Computed values

Task: estimate the r²SCAN result for a Sb_Ga center in ZnInGaO4 (space group R3m) (ordered structure, neutral charge state).
Answer: shortest Sb–O interatomic distance 2.07 Å, antimony–oxygen separation for the 2nd to 3rd closest neighbouring oxygen atoms 2.13 Å, 4th shortest Sb–O interatomic distance 2.13 Å and 5th shortest Sb–O interatomic distance 2.14 Å